Calculated properties

KNiO<sub>6</sub>I (P312), +2.4% axial strain in the [0001] direction | mTASK (remark: doubtful) | harmonic average of the effective mass of holes over crystal directions 4.683 m_e
LaYO2Te (I4mm), -0.8% biaxial strain in the (001) plane | BLYP | harmonic average of the effective mass of holes over crystal directions 0.503 m_e
Tl<sub>2</sub>PdF<sub>3</sub>I (Amm2) | mBJ (remark: doubtful) | harmonic average of the effective mass of holes over crystal directions 1.489 m_e
PbSrInSbO<sub>6</sub> (F-43m), lattice fixed to that of PbSrBiSbO<sub>6</sub> | DFT-HSE06 (remark: doubtful) | harmonic average of the effective mass of holes over crystal directions 1.350 m_e
ZrSi<sub>3</sub>C<sub>4</sub> (Amm2) | revTPSS | harmonic average of the effective mass of holes over crystal directions 1.276 m_e
C12H8AuN5O3 (C2, monoclinic) | rVV10 (remark: doubtful) | harmonic average of the effective mass of holes over crystal directions 2.468 m_e
KCO<sub>2</sub>H (Cmcm), +2% (100) biaxial strain | mBJ (remark: doubtful) | harmonic average of the effective mass of holes over crystal directions 5.774 m_e
BiTaO<sub>4</sub> (I4<sub>1</sub>/amd) | DFT-r2SCAN | harmonic average of the effective mass of holes over crystal directions 0.746 m_e | polycrystalline shear modulus in the Voigt-Reuss-Hill approximation 35.76 GPa | Young's modulus E in the Hill approximation 98.12 GPa | elastic constant C<sub>11</sub> 221.0 GPa | elastic constant C<sub>12</sub> 59.25 GPa
LaScAl<sub>2</sub>O<sub>6</sub> (P4/mmm) | DFT-PBEsol | harmonic average of the effective mass of holes over crystal directions 0.828 m_e
C<sub>6</sub>H<sub>6</sub>N<sub>2</sub>O<sub>2</sub>Te (P-1), P = 1.5 GPa | r²SCAN+D3(BJ) (remark: doubtful) | harmonic average of the effective mass of holes over crystal directions 1.867 m_e
SrInGaO<sub>4</sub> (Imma) | DFT-PBEsol | harmonic average of the effective mass of holes over crystal directions 2.308 m_e
SnS (P21/m) | r²SCAN-L | harmonic average of the effective mass of holes over crystal directions 0.210 m_e [expt.: SnS (orthorhombic, Pnma): hole mass = 0.95 m_e (density-of-states)]
Mg<sub>2</sub>YBiO<sub>6</sub> (R3) | rSCAN (remark: doubtful) | harmonic average of the effective mass of holes over crystal directions 3.695 m_e
Ag<sub>3</sub>PSe<sub>4</sub> (Pmn2<sub>1</sub>), +3% (001) biaxial strain, out-of-plane dimension fixed | DFT-r2SCAN (remark: doubtful) | harmonic average of the effective mass of holes over crystal directions 1.101 m_e
Cs<sub>2</sub>InH<sub>5</sub> (P4/mmm), +2% axial strain in the [110] direction | BLYP | harmonic average of the effective mass of holes over crystal directions 0.872 m_e
CdS (P6<sub>3</sub>mc) | DFT-r2SCAN | harmonic average of the effective mass of holes over crystal directions 0.351 m_e [expt.: CdS (wurtzite, zincblende): hole mass = 0.8 m_e (300 K)]
SrMg<sub>2</sub>Bi<sub>2</sub>O<sub>8</sub> (R-3) | AM05 | harmonic average of the effective mass of holes over crystal directions 2.642 m_e
C7H8N4O (P21) | rev-vdW-DF2 | harmonic average of the effective mass of holes over crystal directions 2.738 m_e
rock-salt NaF (Fm-3m) | PBEsol+D3(BJ) | harmonic average of the effective mass of holes over crystal directions 2.296 m_e
chalcopyrite ZnGeP2 (I-42d), -1.5% biaxial strain in the (110) plane | DFT-r2SCAN | harmonic average of the effective mass of holes over crystal directions 0.229 m_e | total energy per atom referenced to zero strain 5.532 meV/atom | average of the two in-plane principal stresses (tension taken as positive) -2.951 GPa [expt.: unstrained ZnGeP2 (chalcopyrite, I-42d): hole mass = 0.5 m_e]
K<sub>2</sub>ZrTiO<sub>6</sub> (Cm), -0.8% axial strain in the [100] direction | DFT-HSE06 (remark: doubtful) | harmonic average of the effective mass of holes over crystal directions 4.764 m_e
GaVO<sub>4</sub> (Pnc2) | DFT-r2SCAN | harmonic average of the effective mass of holes over crystal directions 2.412 m_e | polycrystalline shear modulus in the Voigt-Reuss-Hill approximation 71.02 GPa | Young's modulus E in the Hill approximation 190.5 GPa | Hill-averaged Poisson ratio 0.341 | longitudinal sound velocity v<sub>l</sub> (polycrystalline) 7.498 km/s
C<sub>7</sub>H<sub>5</sub>BrO<sub>2</sub> (P2<sub>1</sub>) | DFT (LDA) | harmonic average of the effective mass of holes over crystal directions 2.442 m_e
GaAl<sub>5</sub>P<sub>4</sub>Sb<sub>2</sub> (Cm) | DFT-PBEsol | harmonic average of the effective mass of holes over crystal directions 0.282 m_e
Rb<sub>4</sub>CuAu<sub>3</sub>O<sub>8</sub> (Cm), P = 2 GPa | DFT-r2SCAN (remark: doubtful) | harmonic average of the effective mass of holes over crystal directions 2.427 m_e
Ba<sub>3</sub>HfMn<sub>2</sub>O<sub>9</sub> (P3m1) | DFT-PBEsol | harmonic average of the effective mass of holes over crystal directions 2.304 m_e | maximum local spin moment 2.544 μ_B
NaLaCu<sub>2</sub>I<sub>6</sub> (R-3) | DFT-HSE06 (remark: doubtful) | harmonic average of the effective mass of holes over crystal directions 0.860 m_e
K2SrZn2S4 (C2/m) | MVS | harmonic average of the effective mass of holes over crystal directions 0.948 m_e
GeLi2S4Zn (Aem2) | DFT-PBEsol (remark: doubtful) | harmonic average of the effective mass of holes over crystal directions 0.656 m_e
Ca4Sb2S (I4/mmm) | DFT (LDA) | harmonic average of the effective mass of holes over crystal directions 0.284 m_e
PbZnTe<sub>2</sub> (R3m), +1% (0001) biaxial strain | r²SCAN+D3(BJ) | harmonic average of the effective mass of holes over crystal directions 0.409 m_e | total energy per atom referenced to zero strain 1.452 meV/atom | average of the two in-plane principal stresses (tension taken as positive) 0.660 GPa
In4Ga2Se5S (P3m1), +2.4% uniaxial strain along [1-100] | r²SCAN+D3(BJ) | harmonic average of the effective mass of holes over crystal directions 0.233 m_e | total energy per atom referenced to zero strain 3.293 meV/atom | uniaxial normal stress (compression negative) 1.643 GPa